DFT results

a-In-Zn-O (cation ratio In:Zn = 5:1), In atom (neighbours O at 2.12, 2.14, 2.16, 2.17, 2.19 and 2.28 Å; nearest metal In at 3.13 Å; 2.7 Å from the defect) at interstitial H (charge +1; as a hydroxyl; nearest metals In at 2.6 Å, In at 2.7 Å, In at 2.7 Å, In at 2.8 Å and In at 2.8 Å) by r2SCAN ΔSCF (remark: not checked against measurements; a learned potential made the glass; without the cell's charged background, about 0.2 eV higher per unit of positive charge) -> ΔEB(In 3d) with respect to the pristine-film In average -0.37 eV